Q: What does PET-OMat-S (machine-learned potential) give for ordered In₀.₅Al₀.₅P₀.₇₅As₀.₂₅ (R3m, rhombohedral)?
A: The formation energy is -0.38 eV/atom.

Task: estimate the ωB97X result for ordered Sc₀.₂₅Al₀.₇₅N (Amm2, orthorhombic).
Answer: calculated band gap 9.23 eV

Q: What does DFT-PBEsol give for Sc₆Al₂CN (Fm3̄m, cubic) ([111] axis strained uniaxially by +1.2%)?
A: The resistivity from phonons at 300 K (in the basal plane) is 22.32 μΩ cm, the resistivity from phonons at 300 K (along c) is 22.30 μΩ cm, the electron-phonon coupling constant λ is 0.105 and the electrons' mean free path at 300 K is 14.19 nm.

Task: estimate the GAM result for V₂CrMoPt₈ (Fmmm, orthorhombic) (remark: not the ground state; doubtful).
Answer: formation energy -0.31 eV/atom

Task: estimate the vdW-DF-cx result for ordered SnSe₁.₅Te₀.₅ (P3m1, trigonal).
Answer: volume 27.0 Å³/atom

Q: What does DD-RSH-CAM give for bismuth trioxide (R3̄c, rhombohedral)?
A: The calculated band gap is 3.77 eV.
Experiment gives Bi2O3 (α) a band gap of 2.85 eV (indirect).

Task: estimate the DFT-PBEsol result for ErFe2Si2 (I4/mmm) (-2% biaxial strain in the (001) plane).
Answer: spin polarisation near the Fermi level -77.56 %, largest spin moment on one atom 2.629 μB and mean in-plane stress, positive in tension -3.850 GPa

Task: estimate the optB88-vdW result for PdAuAg (I4mm).
Answer: resistivity times mean free path, ρλ (in the basal plane) 8.814 10⁻¹⁶ Ω m² and resistivity times mean free path, ρλ (along c) 12.48 10⁻¹⁶ Ω m²